First-principles data

[r2SCAN] InSc3O2 (011) (Pmmn) (remark: perhaps lowered by a distortion): E_surf = 1.21 J m⁻²
[r2SCAN] Ni2LuSi2 (001) (I4/mmm), non-spin-polarized: E_surf = 1.98 J m⁻²
[r2SCAN] PtNd (001) (Pnma): E_surf = 1.12 J m⁻²
[PBEsol] NiBi11F36 (001) (C2) (remark: perhaps lowered by a distortion): E_surf = 0.41 J m⁻²
[r2SCAN] Al2Ru (110) (I4/mmm): E_surf = 1.93 J m⁻²
[r2SCAN+rVV10] ordered Mg0.2Hg0.8Te (001) (I-4m2) (remark: may be polar): E_surf = 1.04 J m⁻²
[r2SCAN] MoNb2Hf (001) (Immm): E_surf = 2.37 J m⁻²
[r2SCAN+rVV10] Rb3GeTe3 (111) (C2/c): E_surf = 0.33 J m⁻²
[r2SCAN+rVV10] Zr3N2 (11-20) (R-3c): E_surf = 2.63 J m⁻²
[r2SCAN+rVV10] Zn4CdTe4S (010) (Imm2): E_surf = 0.41 J m⁻²
[r2SCAN] NbBiBa2O6 (10-14) (R-3): E_surf = 0.64 J m⁻²
[r2SCAN] 2H-AlN (21-30): E_surf = 2.53 J m⁻²
[r2SCAN+rVV10] GaAlTe3 (Cc), (010) surface: E_surf = 0.47 J m⁻²
[r2SCAN] TcIn7Ag8Te8Se8 (110) (C2) (remark: may be polar): E_surf = 0.34 J m⁻²
[r2SCAN+rVV10] Y3N2 (001) (C2/m): E_surf = 1.76 J m⁻²
[r2SCAN] ZnPt2Ba6 (10-12) (P-31m): E_surf = 0.41 J m⁻²
[r2SCAN] RhTa8 (11-20) (R-3): E_surf = 2.85 J m⁻²
[r2SCAN] ordered Hg0.75Cd0.25Te (210) (P-43m): E_surf = 0.25 J m⁻²
[PBEsol] V3Si2 (221) (P4/mbm): E_surf = 2.40 J m⁻²
[r2SCAN] Ta2AlC MAX phase (P63/mmc), (10-10) surface: E_surf = 2.25 J m⁻²
[r2SCAN] Ti3Hf2Ge4 (120) (Pnma): E_surf = 1.96 J m⁻²
[r2SCAN] Cu2C3S3 (111) (P-1): E_surf = 0.16 J m⁻²
[r2SCAN] ω-Zr (P6/mmm), (11-21) surface: E_surf = 1.91 J m⁻² [expt.: Zr (α (hcp), P63/mmc): mean surface energy = 1.9 J/m²]
[r2SCAN+rVV10] PbGeSe2 (100) (Pmc21): E_surf = 0.48 J m⁻²